Ni3Si in #221, Co_i migration by r²SCAN (remark: not checked against measurements) => migration barrier within the (010) plane 0.24 eV, activation energy for migration in three dimensions 1.28 eV, formation energy of the highest transition state for Co migration, referenced to bulk Co 4.37 eV
a-In-Zn-O (cation ratio In:Zn = 5:1), O atom (neighbours Zn at 1.86 Å (which has 4 O), In at 2.03 Å (5 O), In at 2.12 Å (5 O); 2.11 Å from the defect) at an O vacancy (charge +2; the missing O was bonded to 3 In; nearest metals In at 2.1 Å, In at 2.1 Å, In at 2.7 Å, Zn at 3.0 Å and In at 3.8 Å) by r²SCAN with a full core hole (remark: such values missed their lab check; a learned potential made the glass) => O K-edge absorption onset shift relative to the same atom without the defect -0.16 eV, O K-edge XAS centroid shift vs. the same atom in the defect-free structure -0.13 eV
the aqueous oxidation of the Si-Ge bond of SiH2(GeH3)-GeH3 (a cluster model of SiGe) by H2O2, 4 further explicit waters, etchant at 1 mol/L, one-step oxidation by LC-ωPBE-D3(BJ)/SMD//B3LYP-D4 (remark: this method missed its lab check; ωB97M-V's barriers for Ge and SiGe are far above those from measured etch rates) => ΔG‡ at 25 °C (maximum rise in G from the reactants or any prior minimum) 147.1 kJ/mol, base-10 logarithm of the per-bond Eyring rate in s⁻¹ at 25 °C and an etchant concentration of 1 mol L⁻¹ -13.0
amorphous SnO2, one H2O molecule, at one cell's lowest site, centred 2.3 Å from the nearest atom of the undisturbed glass, closest contact H to O 1.38 Å, at rest by r²SCAN+rVV10 (remark: a learned potential made the glass; for the intact gas, which may also react with the glass) => net charge of the molecule from Bader analysis 0.01 e, max. bond length (molecule) 1.076 angstrom, Δr_max of the host atoms 0.35 angstrom, glass-network distortion energy ΔE_dist 0.50 eV
β-Si3N4, Ge replacing Si paired with C replacing Si (GeSi–CSi), spin-polarized, total moment 1 μB at charge state +1 and 0 μB at charge state 0, not the lowest-energy structure but a metastable one at charge state 0 by r²SCAN (remark: such values missed their lab check) => relaxation energy in charge state 0, from the equilibrium geometry of charge state +1 1.37 eV
Ru in Fm-3m, under a constant hydrostatic pressure of 4 GPa, in tension along [111], other stresses relaxed, stress and strain counted from the hydrostatic state by r²SCAN (remark: past the first instability in r2SCAN) => transverse strain perpendicular to the loading direction and to [1-10] at 20% tensile strain -2.7 %, transverse strain perpendicular to the loading direction and to [1-10] at 22.5% tensile strain -3.0 %, transverse strain perpendicular to the loading direction and to [1-10] at 25% tensile strain -3.4 %
amorphous Ga2O3, reaction Ga-O + HCl → Ga-Cl + H-O of one molecule with one Ga-O bond, at one 2.03 Å bond picked for a low transition state, with the attacked Ga bonded to 5 O, and the leaving O to 4 Ga at angles of 92°, 94° and 138° to the bond by PBE0-D3(BJ) on r²SCAN+rVV10 geometries (remark: a learned potential made the glass) => calculated Eg (Γ point, unreacted cell without the molecule) 4.58 eV
clean monoclinic HfO2(-111) surface, band of the rock of CH3 bonded to Si (the highest in wavenumber of 3 such; 2 modes per cell) at the reacting site after the step SiMe2(NMe2)2 → SiMe2(NMe2)* + NMe2*, 1.3 nm² surface cell by GGA-PBEsol (remark: not checked against measurements; the product may have lower forms; rough, from few k-points) => IIR per cell (in-plane, x + y) 270 km/mol
gas-phase abstraction Ru(MeCp)2 + O → Ru(cyclo[C(CH2)CHCHCHCH])(MeCp) + OH by ωB97X-D3(BJ) => Hirshfeld partial charge on the Ru atom of the first product 0.30 e, newly formed O–H bond distance in product 2 0.98 angstrom, Mayer bond order (MBO) of the newly formed O–H bond in the second product 0.99, Hirshfeld charge at the O center of the second product -0.17 e
hexagonal La2O3, O interstitial paired with Hf replacing La (O_i–Hf_La), charge 0, spin 1/2, about Cs symmetry, nucleus: O with 1 O at 2.13 Å and 5 La at 2.42 to 2.97 Å, with the most spin by r²SCAN on HSE06 geometries (remark: this charge is never the stable one; in a test radical the isotropic part was over 25% off the all-electron value) => isotropic part of the ¹⁷O hyperfine tensor -118 MHz, ¹⁷O dipolar hyperfine coupling T (A∥ = a_iso + 2T) -73.3 MHz
a-Ga-Zn-O (cation ratio Ga:Zn = 5:1), Ga atom (neighbours O at 1.85, 1.88 and 1.89 Å; H at 1.56 Å; nearest metal Ga at 2.92 Å; 1.56 Å from the defect) at interstitial H (charge -1; as H on metal; nearest metals Ga at 1.6 Å, Ga at 2.6 Å, Ga at 2.7 Å, Ga at 2.8 Å and Zn at 2.9 Å) by LAK ΔSCF on r²SCAN geometries (remark: not checked against measurements; a learned potential made the glass; usually not the lowest form at this charge; without the cell's charged background, about 0.2 eV higher per unit of positive charge) => core-electron binding energy shift ΔCEBE of Ga 2p from the Ga mean in the defect-free film 0.16 eV
NH-precovered Mo(321) (14.4 NH per nm²) with adsorbed NH2, supercell area of 1.11 nm² by r²SCAN+rVV10//rev-vdW-DF2 (remark: the same calculation in rev-vdW-DF2 missed its lab check on clean surfaces; the search may have missed a lower arrangement of the layer) => formation energy ΔEf with respect to gaseous NH3 and H2 -1.44 eV, weakening of adsorption relative to the clean surface (positive if weaker) 0.43 eV
TiSi in Pnma, Ag migration by the vacancy mechanism, on Ti's site, paired with a vacancy of Ti, axes b < c < a, rich limits set by the pure elements or spontaneous vacancies, ignoring other compounds by RPBE on r²SCAN geometries (remark: the same calculation in r2SCAN missed its lab check; diffusion in real samples may be far faster) => Ea for diffusion, equilibrium cv, Ti-rich 5.78 eV, Ea for diffusion, equilibrium cv, Si-rich 4.31 eV
HfSiO4 in #141, Si-on-Hf antisite defect paired with La replacing Hf (SiHf–LaHf), charge -1, atom: O with 1 Si at 1.60 Å and 1 Hf at 2.11 Å, 2.7 Å from the defect by r²SCAN ΔSCF (remark: such values missed their lab check) => O 1s core-level shift relative to the perfect crystal -1.39 eV, O 1s BE shift due to initial-state effects, relative to the perfect lattice -1.33 eV, final-state relaxation contribution to the O 1s BE shift from the perfect-lattice value -0.06 eV
rhombohedral perovskite AlLaO3, Mo interstitial (Mo_i) by DD-RSH-CAM (remark: a lower state may be missing; the guest may have taken a host atom's site; less sure for a partly filled d or f shell; r2SCAN misplaces the host's 4f levels; an unsure finite-size correction; the host's gap may be too wide; this method missed its lab check) => E(6+/5+) - E_VBM 1.85 eV, E_CBM - E(6+/5+) 4.57 eV
one additional F atom incorporated in an amorphous Ta50C25N25 matrix, in one cell, at the highest saddle of the easiest endless path, with nearby atoms Ta 2.10, Ta 2.16, N 2.23, N 2.25, Ta 2.40, Ta 2.57 Å away by r²SCAN (remark: a learned potential made the glass) => lowest of three F normal-mode frequencies (imaginary), host fixed 116 cm⁻¹, frozen-host F vibrational frequency ν2 (second of three in ascending order) 449 cm⁻¹, vibrational frequency ν_max of F (highest of 3 modes, fixed host) 513 cm⁻¹
Si nitride Si-N bond cleavage by H2PO4⁻ (SiH(OH)2-NHSiH3 cluster, aqueous phase), associative pathway, 3 additional explicit waters, etchant concentration 1 mol/L by ωB97M-V/C-PCM//B3LYP-D4 (remark: this method missed its lab check; the change with temperature is unreliable; ωB97M-V's Si-N barriers are far below those from measured etch rates) => base-10 logarithm of the per-bond Eyring rate in s⁻¹ at 80 °C and an etchant concentration of 1 mol L⁻¹ 2.5, base-10 logarithm of the per-bond Eyring rate in s⁻¹ at 160 °C and an etchant concentration of 1 mol L⁻¹ 2.5
Si vacancy with added 3 H near the interface of SiO2 on Si(001) (model 2), 2.7 Å from interface 1 on the Si side by r²SCAN (remark: one site in one model; includes a wider rearrangement of the stack; not checked against measurements) => binding energy against dissociation into 3 free H atoms (positive = bound), with charge +1 conserved 9.01 eV, binding energy against dissociation into 3 free H atoms (positive = bound), with charge 0 conserved 8.91 eV, binding energy against dissociation into 3 free H atoms (positive = bound), with charge -1 conserved 8.39 eV, binding energy w.r.t. 3 gas-phase H atoms (positive when bound), Fermi level at the valence band edge of Si 8.96 eV, energy gained on binding 3 isolated hydrogen atoms, Fermi level at mid-gap of Si 8.89 eV, Eb relative to 3 isolated H atoms (Eb > 0 if bound), EF at the conduction band minimum of Si 8.51 eV
ordered Mg0.5Zn0.5O in #26, Cl replacing O (ClO), ordered alloy, lattice site 2a, coordination shell Mg ×2, Zn ×2 at avg. 1.98 Å, best-case growth for forming this defect, Δμ(Cl) = -2.07 eV, Δμ(O) = -3.28 eV w.r.t. the pure elements by r²SCAN with HSE06 band edges + a hydrogenic model with r²SCAN's band mass (remark: the host itself is unstable; the chemical potentials are unsure; not converged with the cell's size; not checked against measurements) => formation energy E_f of the defect with charge 0 for a Fermi level at the top of the valence band 1.74 eV
InAl3As4 in P-43m, Br on As's site, an ordered alloy, with the pure elements as reservoirs by r²SCAN with HSE06 band edges (remark: not checked against measurements) => defect formation energy with EF halfway between the VBM and CBM 1.35 eV, ground-state defect charge for EF − EV = Eg/2 2 e
dissociation of adsorbed CH3C(CH2)N into CH2C(CH2)N* and H* on Al-terminated NiAl(100) by r²SCAN+rVV10//rev-vdW-DF2 (remark: the same calculation in rev-vdW-DF2 missed its lab check) => activation barrier relative to the adsorbed reactant 1.01 eV
non-crystalline Y2O3, one He atom, most favorable site in one cell, center to nearest glass atom 2.25 Å before insertion, shortest contact after insertion 2.32 Å for He–Y, no thermal motion by r²SCAN+rVV10 (remark: a learned potential made the glass) => net atomic charge on He (Bader) -0.04 e, Δr_max of the host atoms 0.27 angstrom, glass-network distortion energy ΔE_dist 0.04 eV
elementary step SiH3Cl* → SiH3* + Cl* on the Si termination of Mo3Si(110) at 7.4 nm⁻² Br precoverage, supercell area of 1.35 nm² by rev-vdW-DF2 (remark: this method missed its lab check on clean surfaces' barriers; the layer rearranges into a higher form than its reference, and a lower one may exist) => activation barrier relative to the adsorbed reactant 1.22 eV, ETS relative to the gas-phase reactant 0.96 eV
Au monomer on bare GaAs(110) by HSE06//r²SCAN+rVV10 (remark: the same calculation in r2SCAN+rVV10 missed its lab check on barriers) => minimum activation energy for surface diffusion by hopping 0.190 eV, activation energy for adatom hopping in the second easiest direction 0.867 eV